Computed values

crystal; space group; case; method; result
monoclinic Ga2Ag2SeTe3; C2; -; MACE-MPA-0 (machine-learned potential); lowest Γ-point phonon frequency excluding acoustic modes (imaginary reported as negative) 31.26 cm-1
YZn2Ga2; I4/mmm; at 1.5 GPa; SevenNet-l3i5 (machine-learned potential); lowest Γ-point phonon frequency excluding acoustic modes (imaginary reported as negative) 48.55 cm-1
tetragonal Hf-Zr-Sn compound Hf3ZrSn2; P-4m2; -1.5% biaxial strain in the (001) plane, other dimensions held; PET-OMat-S (machine-learned potential); lowest Γ-point phonon frequency excluding acoustic modes (imaginary reported as negative) 59.78 cm-1
tetragonal Ca-Zn-Al compound CaZnAl; P4/nmm; -; GGA-PBEsol; "lowest Γ-point phonon frequency excluding acoustic modes (imaginary reported as negative) 77.96 cm-1; ab-plane electron-phonon resistivity at room temperature 17.02 μΩ-cm; phonon-limited resistivity along the c axis at room temperature 66.28 μΩ-cm; λe-ph 0.449; electron mean free path λ (300 K) 6.617 nm"
tetragonal Nb-In compound Nb2In; I4/mmm; -; GGA-PBEsol; lowest Γ-point phonon frequency excluding acoustic modes (imaginary reported as negative) 157.1 cm-1
YAg2Al3; P6/mmm; -; HSE; lowest Γ-point phonon frequency excluding acoustic modes (imaginary reported as negative) 83.08 cm-1
tetragonal Ti-Ag compound TiAg2; P4/nmm; -; r²SCAN; lowest Γ-point phonon frequency excluding acoustic modes (imaginary reported as negative) 59.25 cm-1
α-Bi2SeO5; Aem2; +4.5% biaxial strain in the (001) plane; r²SCAN+D3(BJ); lowest Γ-point phonon frequency excluding acoustic modes (imaginary reported as negative) 21.14 cm-1